First-principles data

spinel Co₃O₄ (100)/cubic BaZrO₃ (100) interface
functional: r²SCAN+rVV10
work per unit area to separate the interface into two free surfaces: 2.19 J/m2
shortest interfacial contact distance: 1.80 Å
potential step due to the interface dipole: 0.27 eV

hexagonal WC (10-10)/tetragonal ZrSiSe (001) interface
functional: r²SCAN+rVV10
work per unit area to separate the interface into two free surfaces: 0.54 J/m2
shortest interfacial contact distance: 2.08 Å
ΔΦ (film relative to the substrate): 0.57 eV